r²SCAN-L gives a La_Ta center (6-fold site) in hexagonal Ta4AlC3 (P63/mmc) (12.5% La doping) a density of states within about 0.4 eV of the Fermi energy of 0.277 states/eV per atom. r2SCAN predicts that an Al_Zn center (site 2 of 3) in monoclinic CaMg2Zn9 (C2/m) (1 in every 27 substituted) has a density of states within about 0.4 eV of the Fermi energy of 0.264 states/eV per atom. HSE06 predicts that Ca substituting for Mg in MgRhSb (F-43m) (1 in 8) has a density of states within about 0.4 eV of the Fermi energy of 0.487 states/eV per atom. HSE06 predicts that an O_N center (site 2 of 3) in hexagonal Zr3Nb2MoN6 (P-6m2) (4.17% O doping) has a density of states within about 0.4 eV of the Fermi energy of 0.320 states/eV per atom. rev-vdW-DF2 gives a neutral Ir-on-Al antisite in Ir7Al (Fm-3m) (32-atom cell) a density of states within about 0.4 eV of the Fermi energy of 0.826 states/eV per atom. LDA gives a Si_Ge center (site 1 of 2) in tetragonal La8Ge5Bi (I-4) (1 in every 10 substituted) a density of states within about 0.4 eV of the Fermi energy of 0.624 states/eV per atom. PBEsol gives monoclinic Pt2Pd8Bi (C2/m) a density of states within about 0.4 eV of the Fermi energy of 1.218 states/eV per atom, a GH of 48.24 GPa, an E_VRH of 133.9 GPa, a Poisson's ratio from the Hill-averaged bulk and shear moduli of 0.387, a speed of sound (longitudinal, polycrystalline) of 4.290 km/s and a polycrystalline shear wave velocity of 1.839 km/s. LDA predicts that a neutral V_Co center in cubic NbCo2Cu (Fm-3m) (32-atom supercell) has a density of states within about 0.4 eV of the Fermi energy of 0.699 states/eV per atom. optPBE-vdW gives an I_Se center in tetragonal Pd5HgSe (P4/mmm) (1 in every 4 substituted) a density of states within about 0.4 eV of the Fermi energy of 0.412 states/eV per atom. HSE06 predicts that hexagonal Ni6TiGe4 (P-6m2) has a density of states within about 0.4 eV of the Fermi energy of 0.384 states/eV per atom. HISS gives a neutral V_Al center in tetragonal MgAg6Al (P4/mmm) (32-atom supercell) a density of states within about 0.4 eV of the Fermi energy of 0.242 states/eV per atom. PBEsol predicts that a neutral V_Al center (next to 6 Al, 3 Ta and 3 W) in trigonal Ta2WAlC2 (P3m1) (48-atom supercell) has a density of states within about 0.4 eV of the Fermi energy of 0.346 states/eV per atom. rMS-RPBEl predicts that rhombohedral LaRuPd2Al4 (R-3m) has a density of states within about 0.4 eV of the Fermi energy of 0.410 states/eV per atom. MS-B86bl predicts that a Pb_Pd center in δ-Pd2Al3 (5.56% Pb doping) has a density of states within about 0.4 eV of the Fermi energy of 0.218 states/eV per atom. r2SCAN predicts that Bi substituting for Pb (site 2 of 3) in Pb3Sn2HgTe6 (Pm) (1 in 6) has a density of states within about 0.4 eV of the Fermi energy of 0.209 states/eV per atom. PBEsol predicts that a neutral V_Al center in Heusler NbCo2Al (32-atom supercell) has a density of states within about 0.4 eV of the Fermi energy of 0.566 states/eV per atom, a spin polarization near the Fermi level of 34.26 %, a total spin moment per cell of 12.97 μB and a maximum local spin moment of 0.939 μB. HSE06+D3(BJ) predicts that trigonal SnPt4Se10 (P-3m1) has a density of states within about 0.4 eV of the Fermi energy of 0.141 states/eV per atom, a GH of 38.15 GPa, an E_VRH of 95.67 GPa, a single-crystal elastic constant C11 of 194.2 GPa, a single-crystal elastic constant C12 of 65.43 GPa and a single-crystal elastic constant C13 of 39.02 GPa. r²SCAN+SOC gives hexagonal Mg3Y3CuZnAl (P-6) a density of states within about 0.4 eV of the Fermi energy of 0.698 states/eV per atom. HSE06 gives orthorhombic Ti5In2Bi (Fmmm) a density of states within about 0.4 eV of the Fermi energy of 0.586 states/eV per atom. MS-B86bl predicts that tetragonal InSn2Se4 (I-42d) has a density of states within about 0.4 eV of the Fermi energy of 0.269 states/eV per atom. BEEF-vdW predicts that rhombohedral Mn2Co4AlGe (R-3m) has a density of states within about 0.4 eV of the Fermi energy of 0.485 states/eV per atom, a spin polarization near the Fermi level of 68.67 % and a maximum local spin moment of 2.857 μB. SCAN+rVV10 predicts that Mo substituting for Ta in TaSi2 (P3212) (1 in 9) has a density of states within about 0.4 eV of the Fermi energy of 0.284 states/eV per atom. PBEsol gives a neutral V_Ni center in hexagonal YNi2Ga (P63/mmc) (32-atom supercell) a density of states within about 0.4 eV of the Fermi energy of 0.612 states/eV per atom. PBEsol predicts that Ti substituting for Zr (site 4 of 4) in Zr4VCN4 (Cm) (1 in 12) has a density of states within about 0.4 eV of the Fermi energy of 0.396 states/eV per atom.